Simulation summary

1. LaZnGa in Pnma, #62: r2SCAN meta-GGA net magnetization 0.00 μ_B/atom
2. Rb2Sn2O3 in C2/m, #12: r2SCAN meta-GGA crystal density 4.65 g cm⁻³, cohesive energy 3.93 eV/atom
3. LiGaSnO4 in P4122, #91, (100) surface, atoms: as cut: r2SCAN+rVV10 ionisation potential from a semi-local functional 8.40 eV, CBM depth below vacuum (semi-local functional) 5.37 eV
4. AgAuI2 in Ibam, #72: r2SCAN+rVV10 ΔHf -0.16 eV/atom
5. PbTi3O8 in P-421m, #113: HSE06 hybrid DFT theoretical direct gap Eg^dir 2.79 eV
6. ScF3 in Pnma, #62: r2SCAN meta-GGA r2SCAN high-frequency relative permittivity 2.81
7. Al2CO in Pmc21, #26: r2SCAN+rVV10 net magnetization 0.00 μ_B/atom
8. MgIr5In2B2 in P4/mbm, #127: r2SCAN meta-GGA crystal density 14.89 g cm⁻³, cohesive energy 5.70 eV/atom, density of states at the Fermi energy 0.126 per eV per atom
9. CaMgBe4As4 in P-3m1, #164: the study of doping limits (r2SCAN+rVV10, against HSE06's band edges) p-type Fermi-level pinning energy above the valence-band maximum -0.72 eV, n-type doping limit below the CBM 0.46 eV
10. AcRhSb in P-6m2, (11-22) surface: r2SCAN meta-GGA electron work function 3.48 eV
11. rock-salt ScC: GGA-PBE atomic volume 12.8 Å³/atom
12. VMoO5 in Cm, #8: r2SCAN+U crystal density 4.10 g cm⁻³
13. Hf2SnSb3 in P-4m2, #115, (111) surface: r2SCAN+rVV10 electron work function 4.44 eV
14. Rh6PbGe4 in P-6m2, #187: r2SCAN meta-GGA crystal density 10.80 g cm⁻³, energy relative to competing phases 24 meV/atom, cohesive energy 5.07 eV/atom, density of states at the Fermi energy 0.48 per eV per atom
15. BaAu in P-6m2, #187, (11-20) surface: GGA-PBE surface energy per unit area 0.43 J m⁻²
16. Al10Ga26N36 doped with magnesium: HSE06 level and multiphonon plus radiative capture, with detailed balance deep-level transient spectroscopy (DLTS) peak temperature 184 K
17. Al–vacancy complex in Y2O3 with the vacancy on an adjacent fourfold site at Δμ(O) = −4 eV: VASP (HSE06 single points, Freysoldt) first-electron relaxation energy 0.951 eV, vertical trap depth of the first electron 2.95 eV
18. BaLaAl4 in P6/mmm, temperature: 300: PET-MAD, anharmonic (SCPH), static frequency at 300 K, on a structure that the potential relaxed and DFT didn't static frequency of the lowest-lying zone-centre optic mode at 300 K by SCPH with a machine-learning interatomic potential 72 1/cm
19. CoNiP in Pnma: DFT-LDA ΔHf -0.71 eV/atom
20. SiC: 4H-SiC with 2 N and 1 H added, and 3 C removed, in charge state +1, structure c08d5a: our DFT code (PBEsol) energy difference ΔE with respect to the starting configuration -1.99 eV
21. ZnBeS2 in P3m1, #156: r2SCAN+rVV10 net magnetization 0.00 μ_B/atom
22. Eu2TiO4 in I4/mmm, #139, U: 5, valence: 2: r2SCAN+U, with Eu²⁺ and U = 5 eV energy gap Eg including the 4f states at the r2SCAN+U level 0.30 eV
23. TbNi2Si2 in I4/mmm: r2SCAN meta-GGA ΔHf -0.88 eV/atom
24. KNaMoO4 in Pnma, #62: r2SCAN meta-GGA crystal density 2.89 g cm⁻³, energy relative to competing phases 27 meV/atom, cohesive energy 4.94 eV/atom
25. Ac2BiI2 in R-3m, #166: vdW-DF3-opt2 energy of exfoliation 12.9 meV/Å^2
26. Gd2Pt8P in Amm2, #38: r2SCAN meta-GGA crystal density 15.98 g cm⁻³, energy relative to competing phases -50 meV/atom, cohesive energy 6.12 eV/atom, density of states at the Fermi energy 0.37 per eV per atom
27. ThCu5Sb in P21/m: r2SCAN meta-GGA ΔHf -0.19 eV/atom
28. SrPtBe in P63/mmc, #194: r2SCAN meta-GGA theoretical band-gap energy 0.00 eV
29. NaLaSiSe4 in Ama2, #40: r2SCAN meta-GGA net magnetization 0.00 μ_B/atom
30. LiPdZn in Cmmm, #65, (010) surface, another cut: r2SCAN meta-GGA surface energy per unit area 1.08 J m⁻²
31. Cr3+-doped Cs2NaInF6 compressed to 3 GPa: VASP and PySCF (embedded CASSCF) ²E level 2.443 eV, position of the ⁴T_2g absorption band 1.760 eV, luminescence photon energy ħω_em 1.422 eV
32. NbRe in Pm-3m, #221, (111) surface: GGA-PBE surface energy per unit area 3.23 J m⁻²